Computed values

When perovskite-phase BaTiO3 with Ce occupying 1 of the Ti sites in 8 formula units (fully optimized at 0 GPa, space group R3m, pseudocubic axes chosen so that a ≤ b ≤ c) is calculated with DFT-LDA (remark: the same calculation in r2SCAN+rVV10 missed its lab check; the cell is polar, so this may be a frozen ferroelectric's response), the soft TO mode frequency for E ∥ a is 156 cm⁻¹, the frequency of the soft mode polarized along b is 156 cm⁻¹, the soft-mode wavenumber along c is 156 cm⁻¹, the a-axis soft-mode contribution normalized to the a-axis ionic dielectric constant is 0.27, the soft-mode fraction of the ionic dielectric tensor component ε_ion,bb is 0.27 and the soft-mode fraction of the ionic dielectric constant along c is 0.27.
We ran r2SCAN+rVV10 on the reaction O-Si(OEt)3* + N2H4 → O-Si(OEt)2(NHNH2)* + EtOH (co-reactant's ligand exchange; following O-H* + Si(OEt)4 → O-Si(OEt)3* + EtOH; the grafted Si is bonded to one O of the surface) on α-cristobalite SiO2(101) with 4.9 single silanols per nm² (1.63 nm² cell) and found that its d_Si–N (newly formed bond, final state) is 1.73 angstrom and its d_H–O (newly formed bond, final state) is 0.98 angstrom.
When an O atom (bonded to 1 In and 3 Zn; 2.56 Å from the defect) at an O vacancy holding one H (charge -1; as H on metal; the missing O was bonded to 1 In and 3 Zn; nearest metals Zn at 1.5 Å, Zn at 1.9 Å, In at 2.2 Å, Zn at 2.7 Å and Zn at 2.9 Å) in amorphous In-Zn-O with In:Zn = 1:3 is calculated with r²SCAN (remark: not checked against measurements; a learned potential made the glass; it may ionize in a larger cell; metals trap two of the electrons, and in HSE06 such forms are almost never as stable as charge +1; without the cell's charged background, about 0.2 eV higher per unit of positive charge; with the core hole its sign may differ), the O 1s binding energy shift in the initial-state approximation, relative to the O mean in the pristine film is -0.06 eV and the change in the atom's initial-state O 1s binding energy on introducing the defect is 0.09 eV.
We ran r2SCAN ΔSCF on r2SCAN+rVV10 geometries on a C atom (bonded to H and 2 C, and to 2 Ta of the surface; one of 5 alike) of intact adsorbed aniline on bare Ta(110) (coverage 0.81 per nm²) (remark: its lab check passed, but had no case like this) and found that its C 1s binding energy (referenced to the Fermi level, calibrated to one measured line) is 285.18 eV.